Computed values

According to B2GP-PLYP-D3(BJ)//ωB97X-D3(BJ), the gas-phase ion-pair dissociation e⁻ + SnFBr2 → SnBr2⁺ + F⁻ + e⁻ (remark: not checked against measurements) has a thermochemical onset at 0 K of 9.01 eV.

According to PBE0-D3(BJ)//ωB97X-D3(BJ), the gas-phase dissociative ionization e⁻ + TaCl4(OtBu) → TaCl3(OtBu)⁺ + Cl + 2 e⁻ (remark: not checked against measurements) has a thermochemical onset at 0 K of 10.08 eV.

At the ωB97M-V//ωB97X-D3(BJ) level, the gas-phase ion-pair formation e⁻ + BCl2(AsH3) → BCl2⁻ + AsH3⁺ + e⁻ (remark: not checked against measurements) shows a thermochemical onset at 0 K of 8.66 eV.

According to B2GP-PLYP-D3(BJ)//ωB97X-D3(BJ), the gas-phase dissociative electron attachment e⁻ + BMe2(PH3) → BMe2⁻ + PH3 (remark: not checked against measurements) has a thermochemical onset at 0 K of 0.94 eV.

According to r²SCAN-D4//ωB97X-D3(BJ), the gas-phase dissociative electron attachment e⁻ + ZnEt(NHtBu) → Zn(NHtBu) + C2H5⁻ (remark: not checked against measurements) has a thermochemical onset at 0 K of 3.17 eV.

At the B2GP-PLYP-D3(BJ)//ωB97X-D3(BJ) level, the gas-phase dissociative electron attachment e⁻ + SiHEt → SiH⁻ + C2H5 (remark: not checked against measurements) shows a thermochemical onset at 0 K of 1.68 eV.

At the PBE0-D3(BJ)//ωB97X-D3(BJ) level, the gas-phase ion-pair formation e⁻ + TiOF2 → TiF2⁺ + O⁻ + e⁻ (remark: not checked against measurements) shows a thermochemical onset at 0 K of 13.01 eV.

According to CCSD(T)//ωB97X-D3(BJ), the gas-phase dissociative ionization e⁻ + Pt(PMe3) → Pt⁺ + PMe3 + 2 e⁻ (remark: not checked against measurements; includes a large, rough spin-orbit shift) has a thermochemical onset at 0 K of 12.20 eV.

According to PBE0-D3(BJ)//ωB97X-D3(BJ), the gas-phase dissociative electron attachment e⁻ + GeH3(vinyl) → GeH2(vinyl) + H⁻ (remark: not checked against measurements) has a thermochemical onset at 0 K of 2.78 eV.

According to B2GP-PLYP-D3(BJ)//ωB97X-D3(BJ), the gas-phase ion-pair dissociation e⁻ + SiCl(NH2)3 → Si(NH2)3⁺ + Cl⁻ + e⁻ (remark: not checked against measurements) has a thermochemical onset at 0 K of 6.84 eV.

According to PBE0-D3(BJ)//ωB97X-D3(BJ), the gas-phase dissociative ionization e⁻ + BOCl → BCl⁺ + O + 2 e⁻ (remark: not checked against measurements) has a thermochemical onset at 0 K of 17.95 eV.

At the PBE0-D3(BJ)//ωB97X-D3(BJ) level, the gas-phase dissociative electron attachment e⁻ + MoCpMe(CO)3 → MoMe(CO)3⁻ + Cp (remark: not checked against measurements) shows a thermochemical onset at 0 K of 1.25 eV.

At the PBE0-D3(BJ)//ωB97X-D3(BJ) level, the gas-phase dissociative ionization e⁻ + SiH(NMe2)2 → SiH(NMe2) + NMe2⁺ + 2 e⁻ (remark: not checked against measurements; a ground state's spin is unsure; the ion is taken intact, though it has a lower isomer) shows a thermochemical onset at 0 K of 10.94 eV.

At the r²SCAN-D4//ωB97X-D3(BJ) level, the dissociative (e,2e) reaction of gas-phase CHClI2 leading to neutral CHClI and the I⁺ ion shows a thermochemical onset at 0 K of 12.08 eV.

According to PBE0-D3(BJ)//ωB97X-D3(BJ), the gas-phase ion-pair formation e⁻ + Zn(acac) → Zn⁺ + acac⁻ + e⁻ (acac: acetylacetonato) (remark: not checked against measurements) has a thermochemical onset at 0 K of 8.32 eV.

According to B2GP-PLYP-D3(BJ)//ωB97X-D3(BJ), the gas-phase dissociative ionization e⁻ + Hthd → (CH3)2CC(OH)CHC(O)C(CH3)3⁺ (rearranged) + CH3 + 2 e⁻ (parent molecule: 2,2,6,6-tetramethyl-3,5-heptanedione (enol)) (remark: this method's mean absolute error is over its lab check's limit) has a thermochemical onset at 0 K of 8.77 eV.

According to PBE0-D3(BJ)//ωB97X-D3(BJ), the gas-phase ion-pair dissociation e⁻ + WO2(NH2) → WO(NH2)⁺ + O⁻ + e⁻ (remark: not checked against measurements; a ground state's spin is unsure) has a thermochemical onset at 0 K of 13.62 eV.

According to ωB97M-V//ωB97X-D3(BJ), the gas-phase dissociative ionization e⁻ + GeMeF3 → GeMeF2⁺ + F + 2 e⁻ (remark: not checked against measurements) has a thermochemical onset at 0 K of 13.72 eV.

At the B2GP-PLYP-D3(BJ)//ωB97X-D3(BJ) level, the gas-phase ion-pair dissociation e⁻ + GeCl4(NH3) → GeCl3(NH3)⁺ + Cl⁻ + e⁻ (remark: not checked against measurements) shows a thermochemical onset at 0 K of 6.26 eV.

At the B2GP-PLYP-D3(BJ)//ωB97X-D3(BJ) level, the gas-phase ion-pair formation e⁻ + TiF(NH2) → TiF⁺ + NH2⁻ + e⁻ (remark: not checked against measurements) shows a thermochemical onset at 0 K of 10.29 eV.

At the CCSD(T)//ωB97X-D3(BJ) level, the gas-phase dissociative electron attachment e⁻ + FeCp → Fe⁻ + Cp (remark: not checked against measurements; a ground state's spin is unsure) shows a thermochemical onset at 0 K of 2.79 eV.

At the PBE0-D3(BJ)//ωB97X-D3(BJ) level, the gas-phase ion-pair formation e⁻ + GeF3(OH) → GeF3⁺ + OH⁻ + e⁻ (remark: not checked against measurements) shows a thermochemical onset at 0 K of 12.81 eV.

According to r²SCAN-D4//ωB97X-D3(BJ), the gas-phase dissociative electron attachment e⁻ + Mo(CO)2 → Mo(CO)⁻ + CO (remark: not checked against measurements; a ground state's spin is unsure) has a thermochemical onset at 0 K of 1.25 eV.

According to r²SCAN-D4//ωB97X-D3(BJ), the gas-phase dissociative ionization e⁻ + SiH3(OCH2CF3) → SiH3 + OCH2CF3⁺ (rearranged) + 2 e⁻ (remark: not checked against measurements) has a thermochemical onset at 0 K of 12.35 eV.

At the ωB97M-V//ωB97X-D3(BJ) level, electron-impact dissociative attachment of SnCl3I gas forming SnCl2I and Cl⁻ (remark: not checked against measurements) shows a thermochemical onset at 0 K of -0.09 eV.

According to CCSD(T)//ωB97X-D3(BJ), the gas-phase dissociative electron attachment e⁻ + InMe2(AsH3) → InMe(AsH3) + CH3⁻ (remark: not checked against measurements) has a thermochemical onset at 0 K of 1.04 eV.

At the ωB97M-V//ωB97X-D3(BJ) level, the gas-phase dissociative electron attachment e⁻ + SbHCl → SbH⁻ + Cl (remark: not checked against measurements) shows a thermochemical onset at 0 K of 1.90 eV.

At the PBE0-D3(BJ)//ωB97X-D3(BJ) level, the gas-phase ion-pair formation e⁻ + AlH(OtBu) → Al(OtBu)⁺ + H⁻ + e⁻ (remark: not checked against measurements) shows a thermochemical onset at 0 K of 9.30 eV.

At the ωB97M-V//ωB97X-D3(BJ) level, the gas-phase ion-pair formation e⁻ + Ru(CO)4(CNMe) → Ru(CO)4⁺ + CNMe⁻ (as loosely held pieces) + e⁻ (CNMe: methyl isocyanide) (remark: not checked against measurements; far from the other functionals) shows a thermochemical onset at 0 K of 8.93 eV.

According to B2GP-PLYP-D3(BJ)//ωB97X-D3(BJ), the gas-phase dissociative electron attachment e⁻ + InCl(NEt2) → InCl + NEt2⁻ (remark: not checked against measurements) has a thermochemical onset at 0 K of -0.09 eV.

At the CCSD(T)//ωB97X-D3(BJ) level, the gas-phase dissociative electron attachment e⁻ + InMe2Et → InMeEt + CH3⁻ (remark: not checked against measurements) shows a thermochemical onset at 0 K of 2.64 eV.

According to ωB97M-V//ωB97X-D3(BJ), the gas-phase dissociative electron attachment e⁻ + HfH(vinyl)3 → Hf(vinyl)3 + H⁻ (remark: not checked against measurements) has a thermochemical onset at 0 K of 2.60 eV.